First-principles data

| formula | case | functional | remark | result |
|---|---|---|---|---|
| one H2O molecule on free-standing graphene with a four-atom hole (one C and its three neighbours) | - | r2SCAN+rVV10 | r2SCAN+rVV10 missed its lab check on the few such cases measured | potential energy at the permeation saddle point relative to infinite gas–sheet separation 2.77 eV; energy of physisorption (negative if energetically favourable) -0.202 eV |
| one O2 molecule on free-standing monolayer h-BN with a ten-atom, two-ring pore whose 8 edge atoms are each terminated by one H | relaxed defect not equivalent on both faces, the upper face chosen by convention | HSE06-D3(BJ) on r2SCAN+rVV10 geometries | r2SCAN+rVV10 missed its lab check on the few such cases measured; the molecule can also react with the sheet; partly strain, at r2SCAN+rVV10's lattice constant | potential energy at the permeation saddle point relative to infinite gas–sheet separation 0.20 eV; translocation barrier from the upper-side physisorption well 0.274 eV |